| crystal | symmetry | system | functional | remark | result |
|---|---|---|---|---|---|
| Al3Sc (L12, Cu3Au structure type), Σ5 (210)[001] symmetric tilt GB, Si on Al site | - | solute coverage of one atom per 1.12 nm² | r2SCAN | not checked against measurements | Rice-Wang change in work of separation per solute atom, solute at its most stable site on either fracture surface (negative if embrittling) -0.28 eV; change in work of separation per unit area (solute at its most stable site on either fracture surface) -0.04 J m⁻²; surface binding energy of the solute with respect to a substitutional site in bulk Al3Sc, most stable site on either fracture surface, negative for binding -0.80 eV |
| glassy InGaZnO4 | - | H atom (neighbours Ga at 1.63 Å (which has 3 O), Zn at 1.77 Å (3 O); nearest O at 2.70 and 2.71 Å) at an O vacancy holding one H (charge 0; as H on metal; the missing O was bonded to 2 Ga and 1 Zn; nearest metals Zn at 1.8 Å, Ga at 1.9 Å, Ga at 1.9 Å, Zn at 3.2 Å and In at 3.3 Å) | r2SCAN | a learned potential made the glass; it may ionize in a larger cell; this form is never the stable one in HSE06 | atomic s spin population ρs in the PAW sphere 0.025 electrons |
| pristine Ru(0001) | - | C atom (bonded to 3 H and C; C-C 1.50 Å; one of 3 alike) of intact adsorbed Si(OEt)4, surface concentration Γ = 0.99 nm⁻² | RPBE ΔSCF on r2SCAN+rVV10 geometries | its lab check passed, but had no case like this; the hole is probably overscreened in this small cell | C 1s core-level binding energy relative to EF (calibrated against one experimental peak) 285.29 eV |
| NiAl | Pm-3m | randomly distributed C interstitials, defect-to-lattice-site ratio 2.8:100, initial position set by a DFT site search, no thermal displacements, directional average | PBEsol + Kubo-Greenwood | not checked against measurements; the interstitials may not be on their most stable site; another site could change it twofold or more; many interstitials left their starting site | ρ_res 28.5 μΩ cm; residual electrical resistivity normalized by defect concentration 10 μΩ cm per % of sites |
| NiSi | Pnma | Mn_Si defect | RPBE | - | local magnetic moment of the Mn defect atom, positive when parallel to the cell's total moment 3.75 μ_B |
| Si(100)-(2×1) slab fully F-capped at the dimers, one F per dimer atom | - | etch step (*Si)2(*SiF)Si• + F2(g) → (*Si)2(*SiF)SiF + F(g) (the dangling bond taking F from F2), 1.18 nm² surface cell | HSE06-D3(BJ)//r2SCAN+rVV10 with a ωB97M-V cluster correction | not checked against measurements; other bonds change too; the path was followed in a higher electronic state | reaction energy before product desorption, relative to the separated reactants -7.83 eV; desorption energy (E_des) of the gas-phase product 3.59 eV |
| one Ru atom on free-standing graphene with a single C vacancy | - | where it lands, in a periodic sheet of 71 atoms | r2SCAN+rVV10 | - | E_vac − EF on the atom's side 3.82 eV |
| gas-phase reaction SiCl2(PMe3) → SiCl2 + PMe3 | - | - | a collision-limit estimate on ωB97M(2)//PBE0-D3(BJ) | not checked against measurements | log10 of the upper-bound first-order rate constant (s⁻¹) in the high-pressure limit at 200 °C 6.8; log10 of the upper-bound first-order rate constant (s⁻¹) in the high-pressure limit at 300 °C 8.8; log10 of the upper-bound first-order rate constant (s⁻¹) in the high-pressure limit at 400 °C 10.2 |
| strontium-doped Hf0.5Zr0.5O2, monoclinic P21/c polymorph, 6.25% cation-site substitution, 3.12% of O sites vacant as compensation | - | lattice-matched to the polar phase's (001) plane under -2% biaxial strain, own minimum-energy orientation, cation disorder from a single Hf15Zr15Sr2O62 SQS | HSE06 on r2SCAN+rVV10 geometries | not checked against measurements | calculated bandgap energy (counting any defect levels) 5.4 eV |
| electron-induced dipolar dissociation of gaseous NiBr(NH2) into NiBr⁺ and NH2⁻ | - | - | CCSD(T)//ωB97X-D3(BJ) | not checked against measurements; a ground state's spin is unsure | minimum energy thermochemically required for the reaction at 0 K 11.47 eV |
| amorphous ternary oxide containing indium and gallium in a mole ratio of 1 to 1 | - | O atom (bonded to 3 In and 1 Ga at 1.88 to 2.33 Å), melt-quench model no. 1, without defects | HSE06 on r2SCAN geometries | such values missed their lab check; a learned potential made the glass | ¹⁷O NMR quadrupolar coupling parameter C_Q -2.40 MHz |
| Si4O5N2/Si(001) | - | O atom (bonded to 2 Si at 1.61 to 1.62 Å with an angle of 148°; 3.0 Å from the defect's centre; 2.6 Å into the amorphous Si4O5N2 from the interface) at an N dangling bond (backed by two Si) with S in place of the N (charge 0; 4.8 Å into the amorphous Si4O5N2 from the interface) in a stack | HSE06 ΔSCF | atoms' shifts narrowly missed their lab check; one small model of the interface | ΔBE(O 1s) vs. the interior mean of defect-free amorphous Si4O5N2 -0.26 eV |
| gas-phase reaction Si(CH3)2(N(CH3)2)2 + Si(NH2)4 → Si(CH3)2(NH2)(N(CH3)2) + Si(NH2)3(N(CH3)2) | - | second reactant: a molecular model of an amino group; surface modeled: silicon nitride | transition-state theory with Eckart tunneling on ωB97M-V//ωB97X-D3(BJ) | not checked against measurements; one step's saddle wasn't found in DFT | log10 of the high-pressure-limit rate constant (cm³ molecule⁻¹ s⁻¹) at 100 °C -32.7; log10 of the high-pressure-limit rate constant (cm³ molecule⁻¹ s⁻¹) at 200 °C -29.4; log10 of the high-pressure-limit rate constant (cm³ molecule⁻¹ s⁻¹) at 300 °C -27.1; log10 of the high-pressure-limit rate constant (cm³ molecule⁻¹ s⁻¹) at 400 °C -25.5 |
| YAl3N4 | Cm | As_N defect, ordered compound, not a random alloy, Wyckoff site 2a, 4 × Al at d_avg = 2.02 Å | HSE06 | a lower state may be missing; a further charge may be stable | q_min (lowest stable charge state) 0.00 e |
| zinc-blende GeSi | - | Li_Ge defect | DD-RSH-CAM | not converged with the cell's size; a charge may not be stable | zero-phonon transition energy for hole capture by the q = -2 defect 0.77 eV; relaxation energy E_rel (hole capture, initial charge -2) 0.10 eV; avg. phonon energy (h⁺ capture at q = -2) 34 meV; Huang–Rhys factor S (lower bound, hole capture, q = -2) 3.0; classical activation energy for non-radiative capture of a hole by the defect with charge -2 1.10 eV; emission peak energy for radiative hole capture in charge state -2 0.67 eV |
| (101)-oriented α-cristobalite SiO2 with 4.9 single surface silanol groups per square nanometer | - | etch step (*NH)(*O)2SiF + HF(g) + NH3(g) → (*NH)(*O)SiF2 + *OH + NH3(g) (HF breaking the Si-O back bond, with NH3 as the proton's relay; NH in place of one of the site's O neighbours), 1.63 nm² surface cell | HSE06-D3(BJ)//r2SCAN+rVV10 with a CCSD(T) cluster correction | not checked against measurements; a better way to the gas may need less | desorption energy of the gas-phase product 0.50 eV |
| CHCHCHCC/Cu(111) adsorption system | - | - | r2SCAN+rVV10//rev-vdW-DF2 | the same calculation in rev-vdW-DF2 missed its lab check | ΔEf [CH4(g)/H2(g) reference] 8.32 eV |
| amorphous ternary oxide containing indium and gallium in a mole ratio of 3 to 1 | - | O atom (bonded to 2 In and 1 Ga; 3.31 Å from the defect) at an O vacancy (charge +2; the missing O was bonded to 1 In and 2 Ga; nearest metals Ga at 2.1 Å, In at 2.3 Å, Ga at 2.8 Å, In at 3.4 Å and Ga at 3.4 Å) | LAK on r2SCAN geometries | such values missed their lab check; a learned potential made the glass; includes a lasting rearrangement of the glass | ¹⁷O NMR quadrupolar coupling parameter C_Q 4.68 MHz |
| substrate-free Hf0.5Zr0.5O2 film with a thickness of 6 cation layers, cut parallel to the (010) plane of the polar Pca21 crystal | - | +3% in-plane biaxial strain, no adsorbates, polar axis along [001], Hf and Zr on alternating planes | HSE06 on r2SCAN+rVV10 geometries | not checked against measurements; the k-mesh can miss a band edge | ionization energy averaged over both surfaces 8.13 eV; electron affinity referenced to the mean vacuum level of the two surfaces 3.07 eV; calculated bandgap energy (counting any surface states) 5.1 eV |
| O2 adsorbed on Ir(111) precovered with 1.2 (MeCp) per nm² | - | 1.61 nm² cell | r2SCAN+rVV10//rev-vdW-DF2 | the same calculation in rev-vdW-DF2 missed its lab check on clean surfaces | adsorption energy (negative values indicate binding) -1.69 eV |
| vacant O site with NH introduced, near the interface of amorphous HfO2 on amorphous InGa3Zn2O8 | - | 0.7 Å into the a-InGa3Zn2O8 from interface 1 | HSE06 | one site in one model; includes a wider rearrangement of the stack; the passivant doesn't stay bonded at the defect; not checked against measurements | E_bind (>0 = bound) relative to free NH•, charge +1 before and after 3.34 eV |
| H_i near the a-Al2O3/a-In3GaZn2O8 interface | - | depth of 5.3 Å in amorphous In3GaZn2O8 from interface 1, 1 O neighbor(s) in charge state +1, 1 In and 1 Zn neighbor(s) in charge state -1 | HSE06 | one site in one model; one charge is only metastable; this method missed its lab check | E(+1/-1) − EV, with EV of amorphous In3GaZn2O8 3.51 eV; thermodynamic transition level (+1/-1), energy below the conduction band minimum of amorphous In3GaZn2O8 -1.25 eV; E(+1/-1) − EV, with EV of amorphous Al2O3 3.37 eV; thermodynamic transition level (+1/-1), energy below the conduction band minimum of amorphous Al2O3 2.06 eV |
| thermal ALD of NiSi2 on Si-terminated NiSi2(111) from NiCp(NO), then Si3H8 | - | doses: 10 Pa for 2 s then 100 Pa for 10 s, with 5 s purges | a mean-field microkinetic model on optB88-vdW//rev-vdW-DF2 (worse than guessing on published processes) | this model missed its lab check; growth from the precursor alone may be false; the model has no sink for the precursor's carbon, so any that stays limits growth; saturation is unsure, as dense layers rebuild the surface; no growth of NiSi2, with solid SiO2 favoured; that may be false, as this functional puts deposition too far uphill | net growth per cycle (GPC) of Ni at 400 °C 0.00 atoms/nm²; net growth per cycle (GPC) of Si at 400 °C 0.00 atoms/nm² |
| RhSi | Pnma | H_i diffusion | RPBE on rescaled r2SCAN geometries | not checked against measurements | migration energy Em along [010] excluding zero-point energy 0.38 eV; activation energy for migration parallel to [010] including r2SCAN zero-point energy 0.42 eV |